Computed values

Q: What does r2SCAN+rVV10 give for InAgTeS (#24) (remark: has imaginary modes; without LO-TO splitting)?
A: The top optical phonon is 296 cm-1.

Task: estimate the r2SCAN result for Sc₂O₂S (#164) (remark: without LO-TO splitting).
Answer: top optical phonon 521 cm-1

Task: estimate the r2SCAN result for Zn₂OSe (#122) (remark: without LO-TO splitting).
Answer: top optical phonon 457 cm-1

Q: What does r2SCAN+rVV10 give for Na2Sn(OH)6 (R-3) (remark: has imaginary modes; without LO-TO splitting)?
A: The top optical phonon is 3752 cm-1.

Q: What does r2SCAN give for Na3VOS3 (Cmc21) (remark: without LO-TO splitting)?
A: The top optical phonon is 894 cm-1.

Task: estimate the r2SCAN result for Li₄BH₁₀N₃ (#199) (remark: without LO-TO splitting).
Answer: top optical phonon 3498 cm-1

Q: What does r2SCAN give for PdRb₂F₄ (#123) (remark: without LO-TO splitting)?
A: The top optical phonon is 516 cm-1.

Task: estimate the r2SCAN+rVV10 result for Sc₅Sb₄Te (#87) (remark: without LO-TO splitting).
Answer: top optical phonon 221 cm-1

Q: What does r2SCAN give for BaTeF6 (C2/m) (remark: has imaginary modes; without LO-TO splitting)?
A: The top optical phonon is 548 cm-1.

Q: What does r2SCAN+rVV10 give for Ce(SO4)2·4H2O (Fddd) (remark: without LO-TO splitting)?
A: The top optical phonon is 3473 cm-1.

Task: estimate the r2SCAN result for YbB₂O₄ (#60) (remark: without LO-TO splitting).
Answer: top optical phonon 1503 cm-1

Q: What does r2SCAN give for ZnCdO₂ (#31) (remark: without LO-TO splitting)?
A: The top optical phonon is 536 cm-1.